1. MgZrRhIn (space group F-43m), Sc substituting for Zr, 1 in 16: hybrid DFT (HSE06) substitution energy 0.27 eV
2. CaInAs(110) surface (space group P4/nmm, no. 129), 11.7 Å film: PET-OMAD-S (machine-learned potential) surface energy 0.39 J/m2
3. SrMgAgSn2 (space group I-4m2, no. 119): PET-OMAD-S (machine-learned potential) formation energy -0.45 eV/atom
4. V2Ru3In (space group P4/mmm, no. 123), neutral vacant ruthenium site (Va_Ru) (4-fold site), 24-atom cell: DFT (PBEsol) density of states within about 0.4 eV of the Fermi level 0.861 states/eV per atom
5. Co2Ni3Al2 (space group C2/m, no. 12), neutral vacant nickel site (Va_Ni) (next to 4 Al, 5 Co and 3 Ni), 28-atom cell, from the pure elements: BEEF-vdW (remark: doubtful: it includes the strain energy of another functional's geometry) formation energy 1.45 eV
6. Sc3Rh2, (0001) slab, about 11 Å thick: MS1 density of states within about 0.2 eV of the Fermi level 0.773 states/eV per atom
7. VIr3 (space group Pm-3m, no. 221), sodium replacing vanadium (Na_V), 1 in 8: DFT (PBEsol) density of states within about 0.4 eV of the Fermi level 0.654 states/eV per atom
8. Be2Cd2Zn3S7 (space group Cm, no. 8), aluminum replacing zinc (Al_Zn) (site 3 of 3), 1 in 6: DFT (PBEsol) (remark: doubtful: this method may have relaxed the cell to another structure than the given one) theoretical widest gap near the Fermi level 2.028 eV
9. MnFe2Sn (space group R-3m, no. 166): DFT (PBEsol) (remark: doubtful) density of states within about 0.4 eV of the Fermi level 0.946 states/eV per atom, largest spin moment on one atom 2.745 μB
10. Y4AsP2Sb (space group Cmmm, no. 65): DFT (r2SCAN) volume 25.1 Å³/atom
11. CrRh2Te4(001) surface (space group C2/m, no. 12), 5.9 Å film: HISS (remark: doubtful: it includes the strain energy of another functional's geometry) surface energy 1.33 J/m2
12. LaTiGe(100) surface (space group P4/nmm, no. 129), 8.2 Å film: DFT (PBEsol) theoretical band gap 0.00 eV
13. MgBiO3 (space group R3, no. 146), beryllium replacing magnesium (Be_Mg) (site 1 of 2), 1 in 8: DFT (r2SCAN) substitution energy 2.03 eV
14. Ti6TaCo5 (space group Immm, no. 71): DFT (r2SCAN) (remark: doubtful; without LO-TO splitting) highest zone-center phonon 302 cm-1
15. Ag2NiO2 (space group R-3m): hybrid DFT (HSE06) largest spin moment on one atom 1.104 μB
16. Zr3Zn4In2(001) surface (space group C2/m, no. 12), 14.7 Å film: DFT (LDA) (remark: doubtful: it includes the strain energy of another functional's geometry) surface energy 1.48 J/m2